[r²SCAN+rVV10] Ba2AuO2I in R-3m: density = 6.18 g/cm³, energy above competing phases = 22 meV/atom, cohesive energy = 4.67 eV/atom
[DFT-r2SCAN] ordered Hf0.5Zr0.5Os in Fm-3m: density = 15.60 g/cm³, energy above competing phases = 2 meV/atom, cohesive energy = 7.77 eV/atom, states at Fermi level = 0.14 per eV per atom
[DFT-r2SCAN] MgO in Fm-3m: density = 3.63 g/cm³, energy above competing phases = -1584 meV/atom, cohesive energy = 5.26 eV/atom; vs lab value: density 3.58 g/cm³ (magnesia), cohesive energy 1000 kJ/mol, or 5.182 eV per atom (enthalpy of atomization)
[r²SCAN+rVV10] Heusler Cu2HfAl in Fm-3m: density = 9.54 g/cm³, energy above competing phases = 13 meV/atom, cohesive energy = 5.03 eV/atom, states at Fermi level = 0.28 per eV per atom
[DFT-r2SCAN] Ca2Ir2Cd in Immm: density = 8.80 g/cm³, energy above competing phases = 71 meV/atom, cohesive energy = 4.30 eV/atom, states at Fermi level = 0.46 per eV per atom
[r²SCAN+rVV10] ZrAu2Zn in Fm-3m: density = 13.02 g/cm³, energy above competing phases = 0 meV/atom, cohesive energy = 4.33 eV/atom, states at Fermi level = 0.38 per eV per atom
[DFT-r2SCAN] Sr2CuO2Br in R-3m: density = 4.36 g/cm³, energy above competing phases = -5 meV/atom, cohesive energy = 4.70 eV/atom
[DFT-r2SCAN] Ga27BiAs26 in F-43m: density = 5.39 g/cm³, energy above competing phases = 10 meV/atom, cohesive energy = 3.27 eV/atom